Computed values

Q: What does r2SCAN meta-GGA give for Li2Ni4Al3Sn [R3m]?
A: The ΔH_f is -0.47 eV per atom.

Q: What does r2SCAN meta-GGA give for Ni3Hf2Si4 [Cmce]?
A: The ΔH_f is -0.76 eV per atom.

Task: estimate the r²SCAN+rVV10 result for sulvanite-type copper tantalum selenide.
Answer: ΔH_f -0.57 eV per atom

Q: What does r2SCAN meta-GGA give for BeYNaF6 [P-6]?
A: The ΔH_f is -3.73 eV per atom.

Q: What does DFT (PBE) give for ordered W0.5Mo0.5O3 [Pmn21]?
A: The ΔH_f is -2.05 eV per atom.

Q: What does r2SCAN meta-GGA give for AlMo2Ti [Fm-3m]?
A: The ΔH_f is 0.03 eV per atom.

Task: estimate the DFT (PBEsol) result for BaGa2Ge4 [C2/m].
Answer: ΔH_f -0.22 eV per atom

Task: estimate the r²SCAN+U result for NiCs3Cl5 [P21/m].
Answer: ΔH_f -1.86 eV per atom

Q: What does r2SCAN meta-GGA give for PbK2O2F2 [I4/mmm]?
A: The ΔH_f is -2.01 eV per atom.

Q: What does r²SCAN+U give for CrCsF4 [Cmcm]?
A: The ΔH_f is -3.06 eV per atom.

Task: estimate the r2SCAN meta-GGA result for La5Ge3As [P63/mcm].
Answer: ΔH_f -1.04 eV per atom

Task: estimate the r2SCAN meta-GGA result for MgBe2Se3 [C2].
Answer: ΔH_f -1.06 eV per atom